Computed values

| Crystal | Theory | Remark | Excess energy of V on a substitutional site over the most favorable V configuration there [eV] | Substitutional vanadium–ruthenium vacancy pair energy relative to the most stable vanadium state there [eV] | ΔE of the V interstitial or interstitialcy vs. the most stable V configuration there [eV] |
|---|---|---|---|---|---|
| boundary diffusion of V in hcp Ru along the (101̄2)[12̄10] symmetric tilt boundary | GGA-PBEsol | the same calculation in r2SCAN missed its lab check | 0.00 | 1.69 | 3.67 |